First-principles data

According to r²SCAN, DyMn6Sn6 (P6/mmm) has a maximum atomic-sphere spin moment excluding 4f moments of 3.65 μB and an energy by which the best altermagnetic configuration is favored over the best non-altermagnetic one of -82 meV per magnetic atom.